{"compound": "Ca2Pt7GaP3", "space_group": "I-4m2", "system": "neutral Pt vacancy (site 3 of 4), 26-atom cell", "method": "PBEsol", "density of states N(E) averaged over approximately EF ± 0.4 eV [states/eV per atom]": 0.360}